Simulation summary

crystal & space group & case & theory & result \\
\hline
Ni3Au2CuSn2 & Pm & - & DFT-HSE06 & D(E) averaged from about 0.4 eV below to about 0.4 eV above E_F 0.363 states/eV per atom \\
WMoPtAl9 & P312 & - & BEEF-vdW & D(E) averaged from about 0.4 eV below to about 0.4 eV above E_F 0.483 states/eV per atom \\
LaSc3Zn4 & P4/mmm & Mg dopant on a Sc site (site 2 of 3), 1 out of 12 & r²SCAN+D3(BJ) & D(E) averaged from about 0.4 eV below to about 0.4 eV above E_F 0.782 states/eV per atom \\
ZrCu7Al5 & Cm & - & DFT-HSE06 & D(E) averaged from about 0.4 eV below to about 0.4 eV above E_F 0.230 states/eV per atom \\
Y4SiSeS2 & P2/m & Hf substituting for Y (next to 3 S, 1 Se and 2 Si), 1 in 16 & DFT-HSE06 & D(E) averaged from about 0.4 eV below to about 0.4 eV above E_F 0.289 states/eV per atom \\
Sc4GaC2Bi & P-6m2 & neutral Sc vacancy (site 1 of 2), 32-atom cell & DFT-HSE06 & D(E) averaged from about 0.4 eV below to about 0.4 eV above E_F 0.319 states/eV per atom \\
HfTa5W6 & C2/m & neutral Ta vacancy (site 2 of 3), 24-atom simulation cell & DFT-HSE06 & D(E) averaged from about 0.4 eV below to about 0.4 eV above E_F 0.768 states/eV per atom \\
LaPt4Au8 & I4/mmm & Ag dopant on a Pt site, 6.25% Ag-doped & DFT-PBEsol & D(E) averaged from about 0.4 eV below to about 0.4 eV above E_F 0.424 states/eV per atom \\
Hf3TaSe8 & P2/m & - & r²SCAN+SOC & D(E) averaged from about 0.4 eV below to about 0.4 eV above E_F 0.277 states/eV per atom \\
Ag3GeS4 & I-42m & neutral Ge vacancy, 32-atom simulation cell & DFT (LDA) & D(E) averaged from about 0.4 eV below to about 0.4 eV above E_F 0.566 states/eV per atom \\
YPt2Ge2 & P4/nmm & neutral Pt vacancy (4-fold site), 30-atom simulation cell & optB88-vdW & D(E) averaged from about 0.4 eV below to about 0.4 eV above E_F 0.478 states/eV per atom \\
SrCu2SnSb2 & P-3m1 & Ge dopant on a Sb site, 1 out of 8 & DFT-HSE06 & D(E) averaged from about 0.4 eV below to about 0.4 eV above E_F 0.194 states/eV per atom \\
In3Te4 & R-3m & Pd dopant on an In site (site 1 of 2), 1 out of 12 & r²SCAN+rVV10 & D(E) averaged from about 0.4 eV below to about 0.4 eV above E_F 0.289 states/eV per atom \\
Heusler NbRu2Al & - & Ca dopant on a Nb site, 1 out of 8 & AM05 & D(E) averaged from about 0.4 eV below to about 0.4 eV above E_F 0.511 states/eV per atom \\
MgCu2Zn4 & I4/mmm & Mn substituting for Mg, 1 in 4 & DFT (LDA) & D(E) averaged from about 0.4 eV below to about 0.4 eV above E_F 0.305 states/eV per atom; spin polarization near the Fermi level -8.01 %; total magnetic moment per cell 3.29 μ_B; maximum local spin moment 3.347 μ_B \\
Y2Ir3Rh & R-3m & - & DFT (LDA) & D(E) averaged from about 0.4 eV below to about 0.4 eV above E_F 0.705 states/eV per atom \\
BaRh2Zn & R3m & neutral Rh on the Zn site, 32-atom simulation cell & DFT-PBEsol & D(E) averaged from about 0.4 eV below to about 0.4 eV above E_F 0.863 states/eV per atom \\
CsMnVCl6 & P312 & neutral interstitial Cu, 27-atom simulation cell & DFT-PBEsol & D(E) averaged from about 0.4 eV below to about 0.4 eV above E_F 0.424 states/eV per atom; spin polarization near the Fermi level 99.71 %; total magnetic moment per cell 22 μ_B; maximum local spin moment 4.388 μ_B \\
Ca2Rh2As & P-1 & P dopant on an As site, 1 out of 6 & DFT-HSE06 & D(E) averaged from about 0.4 eV below to about 0.4 eV above E_F 0.198 states/eV per atom \\
Ta3Ir & Pm-3n & - & OFR2 & D(E) averaged from about 0.4 eV below to about 0.4 eV above E_F 0.537 states/eV per atom \\
Au5Cu2 & C2/c & - & DFT-HSE06 & D(E) averaged from about 0.4 eV below to about 0.4 eV above E_F 0.252 states/eV per atom \\
Mo3Si5C8 & R3m & - & SCAN+rVV10 & D(E) averaged from about 0.4 eV below to about 0.4 eV above E_F 0.333 states/eV per atom \\
β-Pt2Si & - & Cr dopant on a Si site (site 1 of 2), 11.1% Cr-doped & DFT-r2SCAN & D(E) averaged from about 0.4 eV below to about 0.4 eV above E_F 0.320 states/eV per atom; spin polarization near the Fermi level 28.94 %; total magnetic moment per cell 3.152 μ_B; maximum local spin moment 3.079 μ_B \\
CaRh3Ga2 & P6/mmm & neutral Ga vacancy, 36-atom simulation cell & DFT-r2SCAN & D(E) averaged from about 0.4 eV below to about 0.4 eV above E_F 0.572 states/eV per atom \\
SrCu2O3 & Cmmm & Se dopant on an O site (6-fold site), 1 out of 18 & vdW-DF & D(E) averaged from about 0.4 eV below to about 0.4 eV above E_F 0.311 states/eV per atom \\
CuNi5Te8 & I-4m2 & Mg dopant on a Ni site (4-fold site), 1 out of 10 & BLYP & D(E) averaged from about 0.4 eV below to about 0.4 eV above E_F 0.647 states/eV per atom \\
TaIrAl & P-62m & neutral Al-on-Ta antisite, 27-atom cell & rMGGAC & D(E) averaged from about 0.4 eV below to about 0.4 eV above E_F 0.387 states/eV per atom \\
TaSnPtS6 & - & sheet & rev-vdW-DF2 & D(E) averaged from about 0.4 eV below to about 0.4 eV above E_F 0.305 states/eV per atom \\
Mn2TiCrTe6 & R3 & Fe substituting for Mn (next to 6 Te and 1 Ti), 1 in 8 & DFT-r2SCAN & D(E) averaged from about 0.4 eV below to about 0.4 eV above E_F 0.487 states/eV per atom; spin polarization near the Fermi level 8.43 %; total magnetic moment per cell 11.18 μ_B; maximum local spin moment 4.288 μ_B \\
VWSi4 & P4/mmm & Ge dopant on a Si site (next to 5 Si, 1 V and 4 W), 1 out of 16 & r²SCAN-L & D(E) averaged from about 0.4 eV below to about 0.4 eV above E_F 0.306 states/eV per atom \\
Ta8V & I4/mmm & - & r²SCAN+SOC & D(E) averaged from about 0.4 eV below to about 0.4 eV above E_F 1.405 states/eV per atom \\
ZrNb2Si2C5 & P3m1 & B dopant on a Si site (site 2 of 2), 1 out of 8 & r²SCAN+SOC & D(E) averaged from about 0.4 eV below to about 0.4 eV above E_F 0.226 states/eV per atom \\